Computed values

intermetallic LaAu₉Ga₃ (C2/m, monoclinic) was studied in r2SCAN, where its volume-normalized absorption cross section of a small nanosphere in water (400–700 nm) equals 20 μm²/μm³ and its volume-normalized absorption cross section of a small nanosphere in water (700–1350 nm) equals 3.4 μm²/μm³. Within r2SCAN, intermetallic YMgCo₄ (F-43m, cubic) is found to have a volume-normalized absorption cross section of a small nanosphere in water (400–700 nm) of 19 μm²/μm³ and a volume-normalized absorption cross section of a small nanosphere in water (700–1350 nm) of 3.9 μm²/μm³. intermetallic BaLa₃Au₄ (Pm, monoclinic) was studied in r2SCAN, where its volume-normalized absorption cross section of a small nanosphere in water (400–700 nm) equals 30 μm²/μm³ and its volume-normalized absorption cross section of a small nanosphere in water (700–1350 nm) equals 5.7 μm²/μm³. intermetallic Zr₃Pd₃ZnIn₂ (Amm2, orthorhombic) was studied in r2SCAN, where its volume-normalized absorption cross section of a small nanosphere in water (400–700 nm) equals 14 μm²/μm³ and its volume-normalized absorption cross section of a small nanosphere in water (700–1350 nm) equals 3.9 μm²/μm³. Within r2SCAN+rVV10, KYCu2Sb2 (P-3m1) is found to have a volume-normalized absorption cross section of a small nanosphere in water (400–700 nm) of 13 μm²/μm³ and a volume-normalized absorption cross section of a small nanosphere in water (700–1350 nm) of 1.8 μm²/μm³. Within r2SCAN, Cu (P6/mmm) is found to have a volume-normalized absorption cross section of a small nanosphere in water (400–700 nm) of 22 μm²/μm³ and a volume-normalized absorption cross section of a small nanosphere in water (700–1350 nm) of 2.5 μm²/μm³. Within r2SCAN, intermetallic YNiRhIn (F-43m, cubic) is found to have a volume-normalized absorption cross section of a small nanosphere in water (400–700 nm) of 22 μm²/μm³ and a volume-normalized absorption cross section of a small nanosphere in water (700–1350 nm) of 7.3 μm²/μm³. Within r2SCAN, intermetallic Sc₃RhAu₂ (P4/mmm, tetragonal) is found to have a volume-normalized absorption cross section of a small nanosphere in water (400–700 nm) of 26 μm²/μm³ and a volume-normalized absorption cross section of a small nanosphere in water (700–1350 nm) of 7.4 μm²/μm³. Within r2SCAN, intermetallic TiNi₄Ga₃ (P4/mmm, tetragonal) is found to have a volume-normalized absorption cross section of a small nanosphere in water (400–700 nm) of 13 μm²/μm³ and a volume-normalized absorption cross section of a small nanosphere in water (700–1350 nm) of 7.1 μm²/μm³. Within r2SCAN, intermetallic Zr₃Ru₄Ga (P4/mmm, tetragonal) is found to have a volume-normalized absorption cross section of a small nanosphere in water (400–700 nm) of 8.8 μm²/μm³ and a volume-normalized absorption cross section of a small nanosphere in water (700–1350 nm) of 4.3 μm²/μm³. intermetallic CaPd₆Bi₂ (P-3m1, trigonal) was studied in r2SCAN, where its volume-normalized absorption cross section of a small nanosphere in water (400–700 nm) equals 21 μm²/μm³ and its volume-normalized absorption cross section of a small nanosphere in water (700–1350 nm) equals 5.9 μm²/μm³. Sc₆Ge₂AsSe₃ (C2/m, monoclinic) was studied in r2SCAN, where its volume-normalized absorption cross section of a small nanosphere in water (400–700 nm) equals 15 μm²/μm³ and its volume-normalized absorption cross section of a small nanosphere in water (700–1350 nm) equals 5.2 μm²/μm³. Within r2SCAN, intermetallic PtAuAl₂ (P4mm, tetragonal) is found to have a volume-normalized absorption cross section of a small nanosphere in water (400–700 nm) of 12 μm²/μm³ and a volume-normalized absorption cross section of a small nanosphere in water (700–1350 nm) of 7.0 μm²/μm³. Within r2SCAN, SrPd2GaSn (P4/nmm) is found to have a volume-normalized absorption cross section of a small nanosphere in water (400–700 nm) of 36 μm²/μm³ and a volume-normalized absorption cross section of a small nanosphere in water (700–1350 nm) of 5.0 μm²/μm³. intermetallic Co₂Pd (Fd-3m, cubic) was studied in r2SCAN, where its volume-normalized absorption cross section of a small nanosphere in water (400–700 nm) equals 12 μm²/μm³ and its volume-normalized absorption cross section of a small nanosphere in water (700–1350 nm) equals 5.9 μm²/μm³. nickel zinc arsenide (Ni₇ZnAs₂) (I4/mmm, tetragonal) was studied in r2SCAN, where its volume-normalized absorption cross section of a small nanosphere in water (400–700 nm) equals 20 μm²/μm³ and its volume-normalized absorption cross section of a small nanosphere in water (700–1350 nm) equals 4.4 μm²/μm³. intermetallic BaAuGa₃ (I4mm, tetragonal) was studied in r2SCAN, where its volume-normalized absorption cross section of a small nanosphere in water (400–700 nm) equals 18 μm²/μm³ and its volume-normalized absorption cross section of a small nanosphere in water (700–1350 nm) equals 4.6 μm²/μm³. Within r2SCAN+rVV10, silver copper indium selenide (AgCuIn₂Se₄) (I-42m, tetragonal) is found to have a volume-normalized absorption cross section of a small nanosphere in water (400–700 nm) of 8.0 μm²/μm³ and a volume-normalized absorption cross section of a small nanosphere in water (700–1350 nm) of 2.8 μm²/μm³. Within r2SCAN, PtTlH4 (C2/c) is found to have a volume-normalized absorption cross section of a small nanosphere in water (400–700 nm) of 9.8 μm²/μm³ and a volume-normalized absorption cross section of a small nanosphere in water (700–1350 nm) of 10 μm²/μm³. Ce4NbO10 (R-3m) was studied in r2SCAN+U, where its volume-normalized absorption cross section of a small nanosphere in water (400–700 nm) equals 2.4 μm²/μm³ and its volume-normalized absorption cross section of a small nanosphere in water (700–1350 nm) equals 0.42 μm²/μm³. Within r2SCAN, intermetallic Nb₂W₃Mo₆ (C2/m, monoclinic) is found to have a volume-normalized absorption cross section of a small nanosphere in water (400–700 nm) of 10 μm²/μm³ and a volume-normalized absorption cross section of a small nanosphere in water (700–1350 nm) of 3.8 μm²/μm³. intermetallic ScCu₃ (Pm-3n, cubic) was studied in r2SCAN, where its volume-normalized absorption cross section of a small nanosphere in water (400–700 nm) equals 14 μm²/μm³ and its volume-normalized absorption cross section of a small nanosphere in water (700–1350 nm) equals 1.4 μm²/μm³. intermetallic Pd₂Au₅In₄ (P2/m, monoclinic) was studied in r2SCAN, where its volume-normalized absorption cross section of a small nanosphere in water (400–700 nm) equals 20 μm²/μm³ and its volume-normalized absorption cross section of a small nanosphere in water (700–1350 nm) equals 2.4 μm²/μm³. Within r2SCAN, intermetallic Pd₈AuGa₂ (Immm, orthorhombic) is found to have a volume-normalized absorption cross section of a small nanosphere in water (400–700 nm) of 18 μm²/μm³ and a volume-normalized absorption cross section of a small nanosphere in water (700–1350 nm) of 4.3 μm²/μm³.